Simulation summary

Crystal & Case & Functional & Remark & Result \\
\hline
reaction AlH2(dmap)* → AlH2* + dmap* on Al-terminated θ-CuAl2(001) & dmap: 1-dimethylamino-2-propoxide & r²SCAN+rVV10//rev-vdW-DF2 & this method puts whole depositions too far uphill & reaction energy (each species adsorbed separately) 0.22 eV \\
decomposition of adsorbed Zn(C$_{2}$H$_{5}$)F to adsorbed ZnF and adsorbed C$_{2}$H$_{5}$ on the Rh(111) surface & - & RPBE//rev-vdW-DF2 & this method puts whole depositions too far uphill & reaction energy (each species adsorbed separately) -0.54 eV \\
the reaction TiCpCl2* + AlH(CH3)2Cl* → Ti(CH3)CpCl2* + AlH(CH3)Cl* on Al-terminated γ-TiAl(110) & - & optB88-vdW//rev-vdW-DF2 & this method puts whole depositions too far uphill; a bond is so stretched that an adsorbate may be little more than its pieces & reaction energy (each species adsorbed separately) 0.50 eV \\
the reaction Al(EtCp)(CH3)2* → Al(EtCp)(CH3)* + CH3* on Al-terminated RuAl(100) & - & rev-vdW-DF2 & this method puts whole depositions too far uphill & reaction energy (each species adsorbed separately) 0.16 eV \\
amorphous-phase Si$_{4}$O$_{5}$N$_{2}$ & reaction Si-O + H2O → Si-OH + H-O of one molecule with one Si-O bond, attack on Si bonded to 2 O and 2 N, cleaving one 1.65 Å bond to O that bridges 2 Si at 91°, site chosen for low TS energy & r²SCAN on r²SCAN+rVV10 geometries & the same calculation in r2SCAN+rVV10 missed its lab check on reaction energies; a learned potential made the glass & reaction energy (from the free gas and the empty glass, negative if favourable) -0.97 eV \\
reaction Sc(cyclo[C(CH2)CHCHCHCH])(MeCp)* → Sc(MeCp)* + cyclo[C(CH2)CHCHCHCH]* on Al/Sc-terminated Al3Sc(111) & - & RPBE//rev-vdW-DF2 & this method puts whole depositions too far uphill & reaction energy (each species adsorbed separately) -0.14 eV \\
decomposition of surface-bound CH$_{3}$C to surface-bound CH$_{2}$C and hydrogen adatom on Ir(211) & - & RPBE//rev-vdW-DF2 & not checked against measurements & reaction energy (each species adsorbed separately) -0.04 eV \\
Si(100)-(2×1), with one H on each dimer atom & reaction Si-H* + Ge2H6 → Si-GeH3* + GeH4, 1.18 nm² cell & rev-vdW-DF2//r²SCAN+rVV10 & not checked against measurements & reaction energy (from the separated reactants to the separated products, with the product in its lowest form found) -0.17 eV \\
decomposition of surface-bound RuO(C$_{2}$H$_{5}$)F$_{3}$ to surface-bound RuO(C$_{2}$H$_{4}$)F$_{3}$ and hydrogen adatom on Ru(0001) & - & RPBE//rev-vdW-DF2 & this method puts whole depositions too far uphill & reaction energy (each species adsorbed separately) 0.09 eV \\
Al(CH$_{3}$CH(CH$_{2}$)CH$_{3}$)3F* → Al(CH$_{3}$CH(CH$_{2}$)CH$_{3}$)3* + F* on the Al/Rh-terminated RhAl(110) surface & - & RPBE//rev-vdW-DF2 & this method puts whole depositions too far uphill & reaction energy (each species adsorbed separately) 0.61 eV \\
amorphous HfO$_{2}$ film surface with an areal OH density of 6.7/nm² & reaction [C4H10O3P]* + Ru(tmm)(CO)3 → [C4H10O3P]Ru(tmm)(CO)2* + CO (Ru(tmm)(CO)3 = tricarbonyl(trimethylenemethane)ruthenium) at a full inhibitor layer of butylphosphonic acid (bound by BuPO3H2 + OH* → PC4H10O3* + H2O; 3.3 per nm²), less one molecule per cell,, lateral cell area: 1.19 nm² & r²SCAN+rVV10 & not checked against measurements; one patch of a glass that a learned potential made & reaction energy (from the separated reactants to the adsorbed products) 0.65 eV \\
hydrogen-covered Si(001) with a (2×1) reconstruction & reaction SiH3CH3(g) + H* → SiH2CH3* + H2(g) (exchange with a surface group; the two bonds swap partners) at a surface Ge atom next to Si, periodic cell with a 2.36 nm² cross section & HSE06-D3(BJ)//r²SCAN+rVV10 & not checked against measurements; a state may be no true minimum & reaction energy (from the separated reactants to the adsorbed products, before desorption) -0.47 eV; desorption energy of the gaseous product 0.03 eV \\
CH$_{3}$CH(CH$_{2}$)NCHCHNCH(CH$_{3}$)CH$_{3}$* -> CH$_{3}$CH(CH$_{3}$)NCHCHNC(CH$_{2}$)CH$_{3}$* + H* on δ-Ni$_{2}$Si(100) with Ni termination, in the b < a < c setting & - & r²SCAN+rVV10//rev-vdW-DF2 & not checked against measurements & reaction energy (each species adsorbed separately) -0.46 eV \\
the reaction MoO2Br2* + SiH3* → MoO2Br* + SiH3Br* on Si-terminated Mo3Si(110) & - & RPBE//rev-vdW-DF2 & this method puts whole depositions too far uphill & reaction energy (each species adsorbed separately) -0.34 eV \\
the reaction CCHCHCHC* → CHCHC* + CHC* on Si-terminated NiSi2(111) & - & optB88-vdW//rev-vdW-DF2 & not checked against measurements; the surface itself rearranges & reaction energy (each species adsorbed separately) 0.44 eV \\
CH$_{2}$NH* dissociation to CH$_{2}$N* + H* on the CoAl(110) surface exposing both Al and Co & - & r²SCAN+rVV10//rev-vdW-DF2 & not checked against measurements; the slab's lower magnetic state isn't used & reaction energy (each species adsorbed separately) -0.55 eV \\